Simulation summary

With r2SCAN+U, we obtain for Gd3FeO6 [Cmc21] (600 K) a κL along a of 2.4 W m⁻¹ K⁻¹, a κph ∥ b of 2.1 W m⁻¹ K⁻¹ and a κL,c of 3.1 W m⁻¹ K⁻¹.
With HSE06 + spin-orbit coupling, we obtain for negative charge carriers (e⁻) in Y3ScO6 [R-3] a thermopower at 900 K for a doping level of 1e+18 cm⁻³ of -587 uV/K, a thermopower at 900 K for a doping level of 1e+19 cm⁻³ of -391 uV/K, a thermopower at 900 K for a doping level of 1e+20 cm⁻³ of -212 uV/K and a thermopower at 900 K for a doping level of 1e+21 cm⁻³ of -115 uV/K.